According to r2SCAN+rVV10, Ba2RhAg [R3m] has a mean Bader charge on barium atoms of 0.86 e, a mean Bader charge on rhodium atoms of -1.09 e and a mean Bader charge on silver atoms of -0.63 e. According to r2SCAN meta-GGA, Y2Pt2In3 [C2/m] has a mean Bader charge on yttrium atoms of 1.72 e, a mean Bader charge on platinum atoms of -1.75 e and a mean Bader charge on indium atoms of 0.03 e. At the r2SCAN+U level, NbVO4 [C2221] shows a mean Bader charge on niobium atoms of 2.90 e, a mean Bader charge on vanadium atoms of 1.97 e and a mean Bader charge on oxygen atoms of -1.22 e. At the r2SCAN+U+rVV10 level, ordered CuBr0.5Cl1.5 [C2/m] shows a mean Bader charge on copper atoms of 0.96 e, a mean Bader charge on bromine atoms of -0.38 e and a mean Bader charge on chlorine atoms of -0.51 e. At the r2SCAN meta-GGA level, Ca2Y [P-3m1] shows a mean Bader charge on calcium atoms of 0.74 e and a mean Bader charge on yttrium atoms of -1.48 e. According to r2SCAN+rVV10, C3H4Cl2CuN2S [P21/c] has a mean Bader charge on copper atoms of 1.07 e, a mean Bader charge on carbon atoms of 0.27 e, a mean Bader charge on nitrogen atoms of -0.80 e, a mean Bader charge on hydrogen atoms of 0.12 e, a mean Bader charge on sulfur atoms of 0.50 e and a mean Bader charge on chlorine atoms of -0.63 e. According to r2SCAN meta-GGA, Sr2Ni5Zn5 [Pmmm] has a mean Bader charge on strontium atoms of 1.31 e, a mean Bader charge on nickel atoms of -0.43 e and a mean Bader charge on zinc atoms of -0.10 e. At the r2SCAN meta-GGA level, KAgHfSeS2 [P21/m] shows a mean Bader charge on potassium atoms of 0.84 e, a mean Bader charge on silver atoms of 0.20 e, a mean Bader charge on hafnium atoms of 2.22 e, a mean Bader charge on selenium atoms of -0.87 e and a mean Bader charge on sulfur atoms of -1.19 e. According to r2SCAN meta-GGA, Ti4Nb2In3N3 [C2/c] has a mean Bader charge on titanium atoms of 1.43 e, a mean Bader charge on niobium atoms of 1.04 e, a mean Bader charge on indium atoms of -0.72 e and a mean Bader charge on nitrogen atoms of -1.87 e. According to r2SCAN+rVV10, CaLaAgTe2Se [Cmcm] has a mean Bader charge on silver atoms of 0.03 e, a mean Bader charge on calcium atoms of 1.52 e, a mean Bader charge on lanthanum atoms of 1.74 e, a mean Bader charge on tellurium atoms of -1.07 e and a mean Bader charge on selenium atoms of -1.15 e. At the r2SCAN meta-GGA level, CaIrVO6 [C2/c] shows a mean Bader charge on calcium atoms of 1.67 e, a mean Bader charge on iridium atoms of 2.05 e, a mean Bader charge on vanadium atoms of 2.29 e and a mean Bader charge on oxygen atoms of -1.00 e. At the r2SCAN+rVV10 level, CsErCdTe3 [Cmcm] shows a mean Bader charge on cesium atoms of 0.78 e, a mean Bader charge on erbium atoms of 1.81 e, a mean Bader charge on cadmium atoms of 0.48 e and a mean Bader charge on tellurium atoms of -1.02 e.